| compound | functional | remark | site-to-site standard deviation of the oxygen vacancy filling energy (from ½F$_2$, charge +2 → +1, E$_F$ at the conduction band minimum) [eV] |
|---|---|---|---|
| F dopant at the O site of amorphous In-Zn-O with cation ratio In:Zn = 2:1 | HSE06 (relaxed in HSE06) | a learned potential made the glass; not checked against measurements | 0.58 |